aqueous-phase scission of the Si-O linkage by HF with H3O⁺ in the Si(CH3)F2-OSiH3 cluster representing a low-κ organosilicate dielectric, 1 M pre-complexed etchant, +3 explicit H2O, associative route | ωB97M-V/C-PCM//B3LYP-D4 (remark: this method missed its lab check) | ΔG‡ at 25 °C (maximum rise in G from the reactants or any prior minimum): 84.2 kJ mol⁻¹ | log10 of the per-bond transition state theory rate in s⁻¹ at 25 °C with 1 M preformed etchant complex: -2.0